First-principles data

r²SCAN gives an In atom (bonded to 5 O; 3.22 Å from the defect) at interstitial H (charge +1; as a hydroxyl; nearest metals In at 2.7 Å, In at 2.8 Å, Zn at 2.9 Å, In at 3.2 Å and In at 3.6 Å) in underdense amorphous InGaZnO₄ of density 4.75 g/cm³ (remark: such values missed their lab check, which had only other elements; a learned potential made the glass; includes a lasting rearrangement of the glass) a QCC C_Q for In-115 of 343 MHz and an electric-field-gradient (EFG) asymmetry η of 0.15.